ZnSeO3 [Pnma], Ga incorporated on the Zn sublattice (GaZn), 1 in 8 by PBEsol → calculated width of the largest electronic gap close to EF 2.919 eV, calculated HOMO-LUMO gap 0.000 eV
Y2GeMoO8 [I-4], La substituting for Y (site 2 of 2), 10% La by r²SCAN50 → calculated width of the largest electronic gap close to EF 7.476 eV, calculated HOMO-LUMO gap 7.476 eV
hcp Co [P63/mmc] by PBEsol+DMFT → largest paramagnetic-state d-shell local moment at long times 0.623 μ_B, highest instantaneous on-site magnetic moment of the d electrons 1.577 μ_B, m*/m_band 1.977
LaNiAu2 intermetallic [Cmcm], (0 0 1) slab, 3.7 Å film by HSE06 → calculated energy band gap 0.00 eV
Mg3Sc3Pd2Au intermetallic [P-62m], (10-10) slab, 6.2 Å film by HSE12 → calculated energy band gap 0.00 eV
sodium cadmium indium sulfide NaCd2InS4 [I-42m] by PBEsol → C13 43.55 GPa, C33 52.37 GPa, C44 20.20 GPa, ν_VRH 0.375, vL (polycrystal) 4.058 km/s, transverse elastic wave velocity in the polycrystal 1.814 km/s
strontium bismuth oxide Sr3BiO6 [R-3] by HSE06 → bulk modulus 81 GPa
Cr3GaHfSe8 [R3m], neutral Se vacancy (next to 2 Cr and 1 Hf), 26-atom cell, from the pure elements by r2SCAN → energy of formation 2.95 eV
GeO2(1 0 0) slab [Pnma], 9.7 Å film by GW (G0W0 from r²SCAN) → calculated minimum direct energy gap 5.970 eV [experiment: bulk GeO2 (rutile, P42/mnm): band gap 4.68 eV]
barium lead sulfide BaPb2S3 [P-3m1] by PBEsol → C13 44.07 GPa, C33 80.05 GPa, C44 43.75 GPa, ν_VRH 0.280
Au2GeBi2(0 1 0) slab [P-1], 12.0 Å film by LDA → work function 4.18 eV
strontium gold arsenide SrAuAs [P6_3/mmc], (11-20) slab, 4.5 Å film by LDA → IP 3.77 eV